Simulation summary

With HSE06 hybrid DFT, we obtain for the (11-22) surface plane of SrPdWO6 (P312) (terminated by O over 2 O, from the bulk band edges) an ionisation energy of 7.7 eV.
With r2SCAN meta-GGA, we obtain for the (001) surface plane of ZrCu (P21/m) (terminated by Zr over Cu) a surface relaxation Δz of the outer Zr atoms (relative to the slab center, outward positive) of -0.14 Å.
With HSE06 hybrid DFT, we obtain for SnPO3F (P21/c) a calculated bandgap in the monolayer limit of 5.01 eV.
With r2SCAN+rVV10, we obtain for the (101) surface plane of Ca10Bi4O3 (I4/mmm) (terminated by half a plane of CaO over Ca, CaO and Ca) a surface relaxation Δz of the outer Ca atoms (relative to the slab center, outward positive) of 0.20 Å and a surface relaxation Δz of the outer O atoms (relative to the slab center, outward positive) of -0.11 Å.
With HSE06 hybrid DFT, we obtain for an As–Al defect pair (As_Si–Al_Si) in Si (silicon) (remark: shallow levels aren't counted) an only thermodynamically stable charge state of 0 e.
With r2SCAN meta-GGA, we obtain for the (001) surface plane of ordered inverse spinel magnesium gallate (P4122) (terminated by half a plane of Ga over MgGaO4) a specific surface energy of 1.4 J/m2.
Calculations on Ba2CuO3 (Immm) with r2SCAN meta-GGA yield a dNN(Cu–O) of 1.92 Å and a dNN(Ba–O) of 2.69 Å.
Calculations on the (001) surface plane of Ba2VS4 (P21/m) (terminated by Ba over S) with r2SCAN+rVV10 yield an average surface stress (fxx + fyy)/2 (positive in tension) of 0.6 N/m.